* TiIrGe (P-6m2): PBEsol elastic stiffness coefficient c13 80.80 GPa, elastic stiffness coefficient c33 366.1 GPa, elastic stiffness coefficient c44 62.91 GPa, νH 0.325, longitudinal wave speed cL in a polycrystal 5.258 km s⁻¹, polycrystalline transverse sound velocity 2.679 km s⁻¹